Computed values

When CaScAu2Ga2 [P-3m1, no. 164] (on the lattice of SrScAu2Ga2) is calculated with DFT-r2SCAN, the mean distance to the nearest neighbour is 2.796 Å and the mean distance from the Ca site to its 14 nearest neighbours is 3.452 Å.